Simulation summary

When wurtzite CSi (-2% isotropic strain within the (11-20) plane) is calculated with r2SCAN, the calculated bandgap energy is 2.64 eV. As measured, unstrained CSi (2H, P63mc) has a band gap of 3.3 eV (indirect).